Simulation summary

Within HSE06, H2OSn2 (C2/m, No. 12) (at the lattice parameters of Sn2OF2) is found to have a theoretical Eg^dir of 0.859 eV.

Within HSE06, Mg3PCl3 (Pm) is found to have a theoretical Eg^dir of 2.867 eV.

Ba2HFCl2 (P-4m2) was studied in r2SCAN+rVV10, where its theoretical Eg^dir equals 4.307 eV.

Cs2NaInBr4 (P2/m) was studied in AM05, where its theoretical Eg^dir equals 3.065 eV.

FeRuSnZr (F-43m, No. 216) (+1.6% strain applied along the [110] axis) was studied in r2SCAN+rVV10, where its theoretical Eg^dir equals 0.212 eV.

Within HSE06, OS7Si4 (P1, No. 1) is found to have a theoretical Eg^dir of 4.039 eV.

Ca5O6Sr (C2/m, No. 12) (-1.5% biaxial strain parallel to (001), zero out-of-plane strain) was studied in HSE06, where its theoretical Eg^dir equals 5.448 eV.

Within r2SCAN+D3(BJ)-ATM, Cl2O2Sr2Zn (C2/m, No. 12) is found to have a theoretical Eg^dir of 4.832 eV.

arsenopyrite-type FeSSb was studied in HSE06, where its theoretical Eg^dir equals 1.655 eV.

Ba2GeS4 (Ama2) was studied in DD-r2SCANH, where its theoretical Eg^dir equals 4.642 eV.

ordered Sn0.1Ge0.3Si0.6 (Imm2, No. 44) (+3% (100) biaxial strain) was studied in r2SCAN (remark: doubtful: the gap is so narrow that the bands may be crossed or inverted), where its theoretical Eg^dir equals 0.070 eV.

NaSe (P-1, No. 2) was studied in GW (G0W0 from HSE06), where its theoretical Eg^dir equals 3.248 eV.

Al4CO4 (I-4, No. 82) was studied in HISS, where its theoretical Eg^dir equals 5.822 eV, its orientationally averaged effective hole mass (harmonic average) equals 4.957 m0, its VRH shear modulus G equals 72.67 GPa, its Hill-averaged Young's modulus equals 186.0 GPa, its elastic stiffness c11 equals 203.0 GPa and its elastic stiffness c12 equals 100.3 GPa.

ordered Cd0.6Zn0.4Se0.4Te0.6 (R3m, No. 160) (-0.75% (0001) biaxial strain) was studied in r2SCAN, where its theoretical Eg^dir equals 0.788 eV.

Within DD-r2SCANH, ThSe2Cl2 (C2/m) is found to have a theoretical Eg^dir of 2.786 eV.

Within DD-RSH-CAM, 2H-CuO2Y (P6_3/mmc, No. 194) is found to have a theoretical Eg^dir of 5.167 eV.

Lu2TiO5 (C2/c) was studied in HSE06, where its theoretical Eg^dir equals 4.886 eV.

Within HSE06, Hg2SSe4TeZn4 (C2, No. 5) (shear strain of +3.6% between the [100] and [010] directions) is found to have a theoretical Eg^dir of 1.235 eV, an elastic strain energy of 3.375 meV atom⁻¹ and a shear stress of 1.180 GPa.

MgCd4Se2Te3 (R3m) (at 6 GPa) was studied in AM05, where its theoretical Eg^dir equals 0.566 eV.

BaO2Zn (Cmcm, No. 63) (+1% (010) biaxial strain) was studied in r2SCAN, where its theoretical Eg^dir equals 2.761 eV.

zinc blende MgSe was studied in mBJ, where its theoretical Eg^dir equals 4.041 eV. Experimentally, it has a band gap of 4.05 eV (zinc blende, 300 K).

Within PBEsol, ordered Cs0.5K0.5SbS0.5Se1.5 (P1, No. 1) (-1.5% (001) biaxial strain) is found to have a theoretical Eg^dir of 1.523 eV.

Within HSE06, In2MgO6Sn (R3, No. 146) is found to have a theoretical Eg^dir of 3.518 eV.

Within DD-RSH-CAM, Mg3N2 (R-3c, No. 167) (at a pressure of 4 GPa) is found to have a theoretical Eg^dir of 2.751 eV. In the lab, Mg3N2 (anti-bixbyite, Ia-3) at ambient pressure shows a band gap of 2.8 eV.